DFT results

[r²SCAN + spin-orbit coupling] Rb₂SeS₂ (No. 36): magnitude of the valence-band spin splitting = 4 meV, conduction-band spin splitting Δc = 0.00 meV, conduction-band spin-splitting coefficient α = 0.16 eV Å
[r²SCAN + spin-orbit coupling] C₆H₈CdN₆O₆ (No. 14): magnitude of the valence-band spin splitting = 0.00 meV, valence-band spin-splitting coefficient α = 0.00 eV Å, conduction-band spin splitting Δc = 0.00 meV, conduction-band spin-splitting coefficient α = 0.00 eV Å
[r²SCAN + spin-orbit coupling] C₅H₉LiO₂ (No. 14): magnitude of the valence-band spin splitting = 0.00 meV, valence-band spin-splitting coefficient α = 0.00 eV Å, conduction-band spin splitting Δc = 0.00 meV, conduction-band spin-splitting coefficient α = 0.00 eV Å
[r²SCAN + spin-orbit coupling] cubic perovskite RbHgF₃: magnitude of the valence-band spin splitting = 0.00 meV, valence-band spin-splitting coefficient α = 0.00 eV Å, conduction-band spin splitting Δc = 0.00 meV, conduction-band spin-splitting coefficient α = 0.00 eV Å
[r²SCAN + spin-orbit coupling] Na₃VO₄·3H₂O (No. 146): magnitude of the valence-band spin splitting = 0.00 meV, conduction-band spin splitting Δc = 5 meV, conduction-band spin-splitting coefficient α = 0.10 eV Å
[r²SCAN + spin-orbit coupling] C₁₅H₁₂ClN₃O₄ (No. 9): magnitude of the valence-band spin splitting = 0.00 meV, conduction-band spin splitting Δc = 0.00 meV
[r²SCAN + spin-orbit coupling] LiCuTe (No. 129): magnitude of the valence-band spin splitting = 0.00 meV, valence-band spin-splitting coefficient α = 0.00 eV Å, conduction-band spin splitting Δc = 0.00 meV, conduction-band spin-splitting coefficient α = 0.00 eV Å
[r²SCAN + spin-orbit coupling] strontianite (SrCO3) (Pnma): magnitude of the valence-band spin splitting = 0.00 meV, valence-band spin-splitting coefficient α = 0.00 eV Å, conduction-band spin splitting Δc = 0.00 meV, conduction-band spin-splitting coefficient α = 0.00 eV Å
[r²SCAN + spin-orbit coupling] TaOBrCl₂ (No. 12): magnitude of the valence-band spin splitting = 0.00 meV, valence-band spin-splitting coefficient α = 0.00 eV Å, conduction-band spin splitting Δc = 0.00 meV, conduction-band spin-splitting coefficient α = 0.00 eV Å
[r²SCAN + spin-orbit coupling] SrMgH₄ (No. 36): magnitude of the valence-band spin splitting = 0.00 meV, conduction-band spin splitting Δc = 3 meV
[r²SCAN + spin-orbit coupling] C₇NClF₄ (No. 29): magnitude of the valence-band spin splitting = 0.00 meV, conduction-band spin splitting Δc = 0.00 meV
[r²SCAN + spin-orbit coupling] RbKHgO₂ (No. 107): magnitude of the valence-band spin splitting = 0.00 meV, conduction-band spin splitting Δc = 15 meV